Relaxed structures from a DFT study of V on Si's site at the perfect screw dislocation in Si (Fd-3m)

They can include metastable forms and reference structures, such as a clean host or a free molecule. Learned potentials proposed many of the starting structures, and made any amorphous part.

The defect in the dipole's cell (Si575V, net moment 1 μB), relaxed in r2SCAN:
576
Lattice="20.3435 -18.8596 1.9249 19.8426 18.8596 -1.9245 0 0 15.3992" pbc="T T T"
Si 28.892 9.813 -0.956
Si 13.278 8.981 -0.712
Si 26.66 9.064 -0.739
Si 13.277 6.621 -0.637
Si 15.501 9.778 -0.561
Si 24.409 13.011 -0.575
Si 17.765 5.877 -0.461
Si 24.446 5.917 -0.53
Si 19.973 9.04 -0.494
Si 22.195 9.845 -0.535
Si 15.495 12.137 -0.535
Si 22.186 12.204 -0.485
Si 17.715 12.937 -0.452
Si 19.984 6.683 -0.448
Si 17.796 3.522 -0.318
Si 17.694 15.292 -0.323
Si 19.905 16.105 -0.295
Si 19.829 18.457 -0.053
Si 15.743 0.364 -0.026
Si 39.03 0.384 -0.003
Si 13.576 -0.453 0.05
Si 26.681 -0.372 0.058
Si 5.588 0.439 0.081
Si 24.653 -3.511 0.402
Si 13.508 -2.812 0.361
Si 28.779 0.551 0.406
Si 5.483 2.784 0.358
Si 34.527 3.482 0.395
Si 26.873 -2.699 0.54
Si 32.31 2.675 0.53
Si 11.321 -3.701 0.645
Si 7.716 3.506 0.607
Si 11.308 -6.021 0.719
Si 7.71 5.88 0.701
Si 29.149 -6.669 0.832
Si 30.012 6.676 0.852
Si 30.021 9.034 0.924
Si 9.055 -6.687 1.044
Si 9.925 6.649 1.045
Si 9.926 9.013 0.962
Si 31.363 -5.887 1.156
Si 31.363 -3.511 1.233
Si 27.76 6.015 1.175
Si 12.16 9.763 1.175
Si 25.547 9.849 1.233
Si 12.208 2.678 1.349
Si 27.744 3.698 1.252
Si 14.411 5.848 1.337
Si 25.544 12.214 1.297
Si 6.76 -2.664 1.38
Si 16.634 6.647 1.438
Si 23.328 6.704 1.405
Si 16.624 9.005 1.383
Si 23.32 9.062 1.372
Si 18.845 9.807 1.43
Si 14.38 12.912 1.384
Si 4.54 -3.486 1.5
Si 33.592 -2.792 1.521
Si 25.568 2.794 1.545
Si 14.43 3.488 1.49
Si 21.108 5.903 1.484
Si 18.832 12.164 1.47
Si 21.052 12.968 1.464
Si 10.29 -0.548 1.607
Si 18.921 2.735 1.642
Si 21.133 3.546 1.62
Si 21.02 15.323 1.605
Si 23.341 -0.382 1.941
Si 33.524 -0.449 1.855
Si 2.181 0.414 1.903
Si 12.412 0.354 1.887
Si 18.997 0.385 1.913
Si 25.503 0.436 1.879
Si 35.729 0.364 1.925
Si 16.79 -0.43 1.959
Si 6.668 -0.34 2.03
Si 19.146 -16.124 2.177
Si 21.36 -15.31 2.2
Si 21.284 -3.542 2.212
Si 16.837 -2.784 2.188
Si 21.342 -12.954 2.331
Si 19.09 -6.701 2.339
Si 21.308 -5.896 2.349
Si 14.624 -3.588 2.291
Si 23.495 -2.726 2.26
Si 35.66 2.709 2.267
Si 4.355 3.57 2.283
Si 16.882 -12.217 2.374
Si 23.562 -12.152 2.406
Si 16.876 -9.86 2.424
Si 23.564 -9.794 2.439
Si 19.097 -9.057 2.381
Si 14.634 -5.944 2.42
Si 14.66 -13.018 2.467
Si 25.791 -6.632 2.512
Si 10.157 -2.773 2.513
Si 12.414 -9.089 2.624
Si 25.784 -8.988 2.575
Si 12.418 -6.741 2.631
Si 28.044 -3.495 2.574
Si 31.158 3.5 2.567
Si 28.027 -5.864 2.694
Si 8.812 2.864 2.655
Si 31.153 5.862 2.703
Si 8.706 0.559 2.932
Si 28.779 0.595 2.88
Si 28.894 9.835 2.903
Si 7.935 -5.866 3.035
Si 11.059 5.845 3.038
Si 32.509 -6.745 3.081
Si 28.907 2.902 3.095
Si 13.279 8.99 3.149
Si 26.66 9.088 3.144
Si 7.947 -3.497 3.155
Si 30.256 -2.763 3.173
Si 11.062 3.479 3.181
Si 13.285 6.63 3.222
Si 26.655 6.736 3.154
Si 24.439 5.936 3.333
Si 15.503 9.781 3.294
Si 22.193 9.835 3.313
Si 15.495 12.138 3.325
Si 24.407 12.998 3.263
Si 34.713 -3.592 3.438
Si 17.761 5.869 3.388
Si 19.981 6.675 3.4
Si 19.971 9.033 3.354
Si 22.185 12.194 3.362
Si 17.713 12.941 3.406
Si 36.924 -2.785 3.547
Si 3.388 -2.719 3.483
Si 15.572 2.701 3.477
Si 17.79 3.512 3.531
Si 24.454 3.581 3.464
Si 17.685 15.297 3.541
Si 22.247 2.769 3.571
Si 19.896 16.107 3.566
Si 3.223 -0.379 3.824
Si 36.887 -0.433 3.797
Si 26.761 -0.333 3.76
Si 15.624 0.359 3.839
Si 39.085 0.383 3.843
Si 19.81 18.455 3.849
Si 13.395 -0.457 3.936
Si 20.108 -0.401 3.871
Si 5.394 0.433 3.901
Si 22.295 0.42 3.851
Si 32.518 0.367 3.872
Si 22.487 -16.096 4.099
Si 18.032 -15.343 4.141
Si 17.957 -3.568 4.129
Si 20.168 -2.754 4.108
Si 30.402 -0.549 4.101
Si 24.64 -3.491 4.244
Si 13.498 -2.802 4.212
Si 5.465 2.791 4.21
Si 18.007 -12.987 4.277
Si 24.684 -12.936 4.334
Si 20.227 -12.18 4.267
Si 20.221 -9.823 4.308
Si 22.443 -9.02 4.349
Si 15.758 -6.724 4.334
Si 22.439 -6.661 4.298
Si 17.976 -5.923 4.258
Si 34.527 3.493 4.254
Si 13.542 -12.235 4.438
Si 15.76 -9.08 4.366
Si 24.66 -5.854 4.392
Si 26.857 -2.668 4.355
Si 32.307 2.691 4.393
Si 26.907 -12.156 4.504
Si 13.541 -9.883 4.503
Si 26.909 -9.801 4.515
Si 11.263 -3.523 4.46
Si 7.653 3.679 4.494
Si 11.269 -5.898 4.556
Si 7.666 5.998 4.567
Si 29.147 -6.692 4.678
Si 30.022 6.666 4.692
Si 29.138 -9.05 4.756
Si 9.928 9.016 4.811
Si 30.022 9.027 4.768
Si 9.052 -6.662 4.903
Si 9.92 6.66 4.889
Si 31.399 -6.025 4.989
Si 31.417 -3.705 5.036
Si 27.798 5.921 5.031
Si 12.159 9.762 5.048
Si 27.799 3.559 5.113
Si 25.531 9.878 5.091
Si 6.77 -2.697 5.199
Si 12.217 2.648 5.228
Si 14.41 5.835 5.191
Si 16.626 9 5.234
Si 23.314 9.067 5.228
Si 25.53 12.231 5.156
Si 14.375 12.915 5.245
Si 4.548 -3.504 5.337
Si 14.437 3.472 5.348
Si 21.102 5.906 5.338
Si 16.634 6.641 5.289
Si 23.32 6.709 5.265
Si 18.849 9.805 5.279
Si 18.84 12.163 5.319
Si 21.061 12.97 5.312
Si 33.596 -2.812 5.365
Si 25.584 2.794 5.389
Si 8.687 0.53 5.454
Si 18.919 2.737 5.494
Si 21.131 3.55 5.477
Si 21.034 15.327 5.451
Si 33.662 -0.456 5.71
Si 6.565 -0.373 5.734
Si 25.681 0.449 5.694
Si 16.804 -0.43 5.773
Si 23.466 -0.371 5.783
Si 2.178 0.41 5.816
Si 19.001 0.387 5.757
Si 35.825 0.358 5.777
Si 12.307 0.324 5.88
Si 19.163 -16.126 6.028
Si 21.373 -15.317 6.049
Si 16.837 -2.781 6.033
Si 14.624 -3.59 6.139
Si 21.294 -3.531 6.066
Si 23.508 -2.716 6.115
Si 35.674 2.699 6.111
Si 4.349 3.567 6.142
Si 21.351 -12.961 6.181
Si 16.885 -12.21 6.227
Si 19.101 -9.05 6.234
Si 19.095 -6.693 6.193
Si 21.314 -5.887 6.201
Si 14.665 -13.01 6.326
Si 23.569 -12.16 6.257
Si 16.88 -9.853 6.277
Si 23.563 -9.804 6.288
Si 14.637 -5.944 6.263
Si 12.411 -9.082 6.447
Si 25.789 -9.024 6.417
Si 12.413 -6.726 6.434
Si 25.784 -6.662 6.352
Si 28.005 -3.515 6.383
Si 8.82 2.753 6.362
Si 31.142 3.496 6.43
Si 28.007 -5.881 6.531
Si 10.166 -2.881 6.507
Si 30.39 -0.596 6.578
Si 31.144 5.863 6.554
Si 28.893 9.821 6.748
Si 10.27 -0.576 6.782
Si 7.918 -5.859 6.896
Si 30.253 -2.9 6.866
Si 11.042 5.845 6.882
Si 32.506 -6.749 6.969
Si 7.917 -3.495 7.034
Si 28.923 2.807 7.025
Si 11.03 3.477 7.004
Si 26.656 6.737 6.966
Si 13.28 8.973 7.004
Si 26.658 9.084 6.971
Si 13.278 6.615 7.072
Si 15.502 9.774 7.143
Si 24.411 13.01 7.128
Si 17.766 5.877 7.241
Si 24.447 5.928 7.18
Si 19.974 9.04 7.208
Si 22.195 9.845 7.168
Si 15.498 12.132 7.172
Si 22.187 12.203 7.217
Si 34.696 -3.589 7.3
Si 3.41 -2.722 7.325
Si 15.587 2.708 7.336
Si 24.47 3.57 7.318
Si 19.985 6.683 7.254
Si 17.717 12.935 7.252
Si 36.904 -2.783 7.411
Si 22.26 2.766 7.42
Si 17.798 3.523 7.386
Si 17.692 15.29 7.383
Si 19.904 16.104 7.408
Si 32.383 0.297 7.583
Si 3.363 -0.378 7.684
Si 20.134 -0.397 7.719
Si 26.697 -0.372 7.722
Si 36.81 -0.438 7.72
Si 15.743 0.366 7.679
Si 22.358 0.417 7.693
Si 39.015 0.377 7.73
Si 19.831 18.455 7.662
Si 13.577 -0.451 7.753
Si 5.589 0.439 7.783
Si 28.816 0.568 7.815
Si 22.478 -16.096 7.967
Si 18.039 -15.341 7.987
Si 17.958 -3.559 7.98
Si 20.175 -2.75 7.962
Si 18.012 -12.987 8.126
Si 20.229 -12.182 8.114
Si 22.438 -6.666 8.147
Si 17.974 -5.916 8.109
Si 24.647 -3.509 8.091
Si 13.51 -2.81 8.062
Si 5.482 2.783 8.059
Si 34.521 3.464 8.091
Si 24.683 -12.937 8.195
Si 20.222 -9.826 8.157
Si 15.757 -9.077 8.217
Si 22.443 -9.023 8.197
Si 15.753 -6.72 8.186
Si 24.659 -5.869 8.235
Si 26.867 -2.708 8.217
Si 32.306 2.636 8.208
Si 13.532 -12.222 8.289
Si 11.323 -3.699 8.346
Si 7.716 3.506 8.308
Si 26.899 -12.139 8.403
Si 13.529 -9.859 8.351
Si 26.902 -9.79 8.392
Si 11.31 -6.017 8.42
Si 7.709 5.881 8.402
Si 29.135 -6.693 8.52
Si 30.025 6.677 8.547
Si 29.139 -9.052 8.606
Si 30.026 9.035 8.623
Si 9.057 -6.68 8.745
Si 9.924 6.651 8.746
Si 9.924 9.015 8.663
Si 31.358 -5.946 8.839
Si 31.361 -3.59 8.873
Si 27.78 3.69 8.93
Si 27.778 6.01 8.87
Si 12.154 9.774 8.885
Si 25.547 9.852 8.945
Si 12.207 2.679 9.05
Si 14.41 5.848 9.043
Si 25.545 12.216 9.004
Si 6.762 -2.664 9.08
Si 16.633 6.647 9.139
Si 23.328 6.708 9.112
Si 16.624 9.004 9.086
Si 23.32 9.065 9.076
Si 18.846 9.807 9.131
Si 14.374 12.919 9.083
Si 4.542 -3.486 9.202
Si 33.557 -2.793 9.219
Si 25.609 2.801 9.249
Si 14.428 3.489 9.193
Si 21.109 5.903 9.187
Si 18.835 12.163 9.172
Si 21.054 12.968 9.164
Si 10.288 -0.548 9.305
Si 18.926 2.736 9.345
Si 21.138 3.547 9.326
Si 21.023 15.322 9.304
Si 33.297 -0.47 9.629
Si 2.182 0.414 9.61
Si 12.409 0.355 9.586
Si 19.006 0.386 9.618
Si 25.682 0.451 9.633
Si 16.795 -0.43 9.661
Si 23.47 -0.365 9.683
Si 6.673 -0.34 9.729
Si 35.576 0.331 9.652
Si 19.138 -16.13 9.89
Si 21.353 -15.315 9.907
Si 21.306 -3.531 9.919
Si 16.84 -2.783 9.89
Si 21.337 -12.96 10.035
Si 19.097 -6.697 10.04
Si 14.626 -3.587 9.992
Si 23.528 -2.718 9.971
Si 35.616 2.679 9.981
Si 4.356 3.572 9.985
Si 16.879 -12.222 10.074
Si 23.556 -12.159 10.108
Si 16.877 -9.862 10.125
Si 23.557 -9.803 10.139
Si 19.099 -9.056 10.082
Si 14.636 -5.942 10.122
Si 21.319 -5.889 10.051
Si 14.657 -13.029 10.164
Si 25.775 -6.649 10.206
Si 28.021 -3.542 10.236
Si 10.156 -2.772 10.213
Si 29.161 0.553 10.234
Si 12.418 -9.087 10.325
Si 25.775 -9.001 10.274
Si 12.421 -6.739 10.332
Si 31.181 3.484 10.258
Si 28.007 -5.899 10.381
Si 8.813 2.867 10.355
Si 31.158 5.849 10.396
Si 8.709 0.561 10.632
Si 28.896 9.829 10.603
Si 7.935 -5.865 10.738
Si 30.227 -2.737 10.698
Si 28.945 2.832 10.746
Si 11.059 5.85 10.739
Si 32.498 -6.729 10.792
Si 26.667 9.069 10.846
Si 7.947 -3.496 10.856
Si 11.062 3.483 10.882
Si 13.282 6.639 10.925
Si 26.671 6.708 10.858
Si 13.275 9.003 10.854
Si 24.447 5.928 11.033
Si 15.501 9.785 10.993
Si 22.192 9.838 11.015
Si 15.491 12.142 11.02
Si 24.407 13 10.966
Si 34.698 -3.585 11.131
Si 17.759 5.87 11.087
Si 19.98 6.677 11.099
Si 19.971 9.034 11.054
Si 22.186 12.195 11.063
Si 17.712 12.943 11.102
Si 36.911 -2.783 11.245
Si 3.39 -2.718 11.183
Si 15.569 2.7 11.175
Si 17.787 3.513 11.229
Si 24.472 3.572 11.164
Si 17.685 15.299 11.232
Si 22.261 2.765 11.271
Si 19.897 16.108 11.261
Si 3.234 -0.378 11.522
Si 36.831 -0.43 11.487
Si 15.615 0.357 11.534
Si 39.049 0.381 11.537
Si 19.815 18.458 11.526
Si 13.388 -0.458 11.633
Si 20.13 -0.403 11.566
Si 27.004 -0.351 11.557
Si 5.402 0.435 11.6
Si 22.328 0.415 11.55
Si 31.991 0.213 11.657
Si 22.487 -16.096 11.803
Si 17.999 -15.362 11.846
Si 17.961 -3.569 11.829
Si 20.175 -2.755 11.809
Si 13.495 -2.803 11.91
Si 5.47 2.794 11.91
Si 17.991 -13.003 11.981
Si 24.685 -12.933 12.035
Si 20.215 -12.189 11.969
Si 20.217 -9.829 12.01
Si 15.759 -6.727 12.034
Si 22.443 -6.661 12.001
Si 17.978 -5.925 11.958
Si 24.66 -3.492 11.959
Si 34.45 3.433 11.96
Si 13.541 -12.243 12.136
Si 15.759 -9.085 12.066
Si 22.441 -9.023 12.051
Si 24.67 -5.857 12.096
Si 26.908 -2.7 12.066
V 29.631 -0.825 12.105
Si 32.215 2.589 12.12
Si 26.909 -12.151 12.205
Si 13.541 -9.889 12.203
Si 26.911 -9.794 12.216
Si 11.261 -3.525 12.16
Si 7.657 3.684 12.194
Si 11.268 -5.9 12.256
Si 7.67 6.004 12.267
Si 29.141 -6.678 12.373
Si 30.023 6.643 12.391
Si 29.141 -9.038 12.456
Si 9.929 9.031 12.512
Si 30.02 9.009 12.465
Si 9.052 -6.667 12.604
Si 9.922 6.671 12.59
Si 31.37 -5.933 12.671
Si 31.386 -3.574 12.689
Si 27.814 5.848 12.723
Si 12.15 9.806 12.741
Si 27.835 3.458 12.82
Si 25.533 9.871 12.787
Si 6.771 -2.696 12.9
Si 12.217 2.649 12.926
Si 14.409 5.835 12.888
Si 16.625 9.002 12.932
Si 23.315 9.065 12.925
Si 25.531 12.226 12.854
Si 14.372 12.928 12.936
Si 4.548 -3.502 13.038
Si 14.436 3.471 13.045
Si 21.102 5.906 13.034
Si 16.632 6.643 12.988
Si 23.32 6.707 12.96
Si 18.848 9.807 12.978
Si 18.839 12.164 13.016
Si 21.06 12.972 13.01
Si 33.588 -2.777 13.054
Si 25.597 2.761 13.084
Si 21.034 15.329 13.147
Si 8.69 0.531 13.154
Si 18.916 2.736 13.187
Si 21.128 3.551 13.168
Si 6.569 -0.372 13.434
Si 33.531 -0.418 13.352
Si 18.987 0.384 13.435
Si 25.723 0.416 13.402
Si 35.736 0.359 13.446
Si 16.793 -0.434 13.46
Si 23.485 -0.382 13.482
Si 2.183 0.413 13.504
Si 12.306 0.324 13.578
Si 19.151 -16.129 13.726
Si 21.366 -15.318 13.748
Si 16.832 -2.785 13.728
Si 14.62 -3.594 13.836
Si 21.296 -3.537 13.767
Si 23.514 -2.725 13.823
Si 35.654 2.698 13.805
Si 4.353 3.571 13.839
Si 21.348 -12.962 13.88
Si 16.857 -12.236 13.928
Si 19.09 -9.062 13.934
Si 19.091 -6.703 13.893
Si 21.312 -5.894 13.902
Si 14.63 -13.054 14.027
Si 23.569 -12.157 13.957
Si 16.867 -9.872 13.977
Si 23.566 -9.8 13.989
Si 14.633 -5.949 13.961
Si 12.407 -9.092 14.146
Si 25.795 -9.016 14.12
Si 12.409 -6.734 14.133
Si 25.794 -6.652 14.06
Si 28.04 -3.498 14.115
Si 8.822 2.754 14.061
Si 31.106 3.476 14.148
Si 28.023 -5.869 14.24
Si 10.165 -2.882 14.206
Si 31.128 5.844 14.266
Si 10.27 -0.576 14.483
Si 30.408 -0.451 14.519
Si 7.918 -5.861 14.595
Si 30.273 -2.795 14.587
Si 11.043 5.847 14.58
Si 26.661 6.711 14.648
Si 32.486 -6.686 14.656
Si 7.916 -3.496 14.734
Si 11.032 3.479 14.703
Si 28.909 2.746 14.804
Si 34.697 -3.577 14.98
Si 3.409 -2.72 15.024
Si 15.586 2.705 15.032
Si 24.463 3.559 15.002
Si 36.909 -2.779 15.101
Si 22.248 2.763 15.109
Si 32.445 0.35 15.348
Si 3.362 -0.376 15.378
Si 20.094 -0.405 15.393
Si 36.829 -0.429 15.356
Si 22.303 0.411 15.352
Si 22.482 -16.093 15.66
Si 18.024 -15.345 15.682
Si 17.948 -3.566 15.675
Si 20.161 -2.756 15.653
Si 18.004 -12.991 15.823
Si 20.224 -12.184 15.811
Si 22.438 -6.668 15.849
Si 17.967 -5.923 15.807
Si 24.687 -12.932 15.893
Si 20.22 -9.829 15.855
Si 15.749 -9.086 15.916
Si 22.442 -9.024 15.897
Si 15.747 -6.727 15.884
Si 24.661 -5.868 15.942
Si 13.516 -12.237 15.991
Si 13.521 -9.871 16.05
Si 26.904 -12.132 16.102
Si 26.91 -9.78 16.094
Si 29.145 -9.034 16.311
